Computed values

With rev-vdW-DF2, we obtain for an adlayer of NO on Ni/Si-terminated NiSi(010) (axes b < a < c) (1.16 nm² cell) (remark: at best metastable in rev-vdW-DF2) a φ (coverage 13.9 nm⁻²) of 6.17 eV and a mean Bader partial charge summed over each adsorbate, at 13.9 adsorbates per square nanometer of -0.78 e.
With rev-vdW-DF2, we obtain for atomic I adlayer on Al/Sc-terminated Al3Sc(111) (1.16 nm² cell) a φ (coverage 0.9 nm⁻²) of 4.48 eV, a mean Bader partial charge summed over each adsorbate, at 0.9 adsorbates per square nanometer of -0.63 e, a φ (coverage 1.7 nm⁻²) of 4.50 eV, a mean Bader partial charge summed over each adsorbate, at 1.7 adsorbates per square nanometer of -0.64 e, a φ (coverage 2.6 nm⁻²) of 4.56 eV and a mean Bader partial charge summed over each adsorbate, at 2.6 adsorbates per square nanometer of -0.63 e.
With RPBE on rescaled r²SCAN geometries, we obtain for a freestanding 0.44-nm-thick (0001)-oriented thin film of NbSi2 (space group P6222, hexagonal) (2 atomic layers) (remark: this method missed its lab check on elements' work functions) a WF of 4.24 eV.
With DFT-r2SCAN, we obtain for a free-standing 0.21 nm thick (0001) film of Ru (space group P63/mmc) (1 atomic layer) (remark: this method missed its lab check on elements' work functions; magnetic here, unlike the bulk, perhaps spuriously) a WF of 5.02 eV.